| compound | space group | case | functional | nearest C–Si separation [Å] | nearest C–Ti separation [Å] | d(C–nearest ideal Ti site) [Å] |
|---|---|---|---|---|---|---|
| titanium silicide TiSi2 | Cmcm | point defect C_i, most favorable position, C surrounded by 3 Si and 2 Ti atoms | r2SCAN meta-GGA | 1.89 | 2.00 | 1.79 |